Calculated properties

Task: estimate the r²SCAN result for RbKTeO4 (Ama2).
Answer: electron mass (along c) 0.62 m_e, electron mass (along b) 0.67 m_e and electron mass (along a) 0.69 m_e

Q: What does r²SCAN+rVV10 give for K1 Se4 Sn2 (Cm, #8)?
A: The electron density of states mass is 0.88 m_e, the effective density of conduction states at 300 K is 2.1e+19 per cm³, the distance to the next conduction band is 0.52 eV, the hole mass is 3.0 m_e, the hole density of states mass is 5.0 m_e and the effective density of valence states at 300 K is 2.8e+20 per cm³.

Q: What does r²SCAN give for Mg1 O3 Te1 (Pnma, #62)?
A: The r2SCAN gap without the coupling is 3.91 eV.

Q: What does r²SCAN give for La1 Mg2 Rh1 Sr1 (P4/mmm, #123)?
A: The field gradient Vzz (Sr) is 0.07 ×10²¹ V/m², the field gradient's asymmetry (Sr) is 0.00, the quadrupole coupling size (Sr) is 0.500 MHz, the highest NQR line (Sr) is 0.083 MHz, the field gradient Vzz (La) is -3.42 ×10²¹ V/m² and the field gradient's asymmetry (La) is 0.00.

Q: What does r²SCAN give for Al1 Nb1 Ti1 (P6_3/mmc, #194)?
A: The quadrupole coupling size (Nb) is 25.9 MHz, the highest NQR line (Nb) is 4.32 MHz, the field gradient Vzz (Al) is 0.79 ×10²¹ V/m², the field gradient's asymmetry (Al) is 0.00, the quadrupole coupling size (Al) is 2.80 MHz and the highest NQR line (Al) is 0.839 MHz.

Task: estimate the r²SCAN+rVV10 result for Hg3 K2 S8 Ta2 (C2, #5).
Answer: band centre from the valence band top (filled shells, S 3p) -2.22 eV

Task: estimate the r²SCAN+rVV10 result for Ce1 La1 Rb2 S4 (P2/m, #10).
Answer: electron density of states mass 1.9 m_e, effective density of conduction states at 300 K 6.6e+19 per cm³, distance to the next conduction band of its spin 0.02 eV, distance to the conduction bottom of the other spin 0.07 eV, hole density of states mass 15 m_e and effective density of valence states at 300 K 1.5e+21 per cm³

Task: estimate the r²SCAN+rVV10 result for C22H12N2 (P2_1/c, #14).
Answer: energy above hull 292 meV/atom, cohesive energy 5.60 eV/atom and density 1.44 g/cm³

Task: estimate the r²SCAN+rVV10 result for Na1 Rb1 Te2 Zn1 (C2/c, #15).
Answer: hole mass (along b) 1.0 m_e, hole mass (at 2° from a) 1.1 m_e and hole mass (at 2° from the normal to the ab plane) 2.9 m_e

Q: What does r²SCAN+rVV10 give for As2 Cu1 K2 Rb3 (R-3m, #166)?
A: The hole mass (in the ab plane) is 3.2 m_e and the hole mass (along c) is 1.8 m_e.

Task: estimate the r²SCAN result for Au9 Bi2 Ca1 (P6_3/mmc, #194).
Answer: plasma frequency 3.37 eV, rms Fermi velocity 5.70 ×10⁵ m/s, resistivity times mean free path 25.6 ×10⁻¹⁶ Ω m², lowest plasma frequency 3.37 eV, highest plasma frequency 3.39 eV and resistivity times mean free path along best axis 25.2 ×10⁻¹⁶ Ω m²

Task: estimate the r²SCAN+rVV10 result for Br8 Ge1 K3 Tl3 (R-3m, #166).
Answer: hole mass (in the ab plane) 5.2 m_e and hole mass (along c) 18 m_e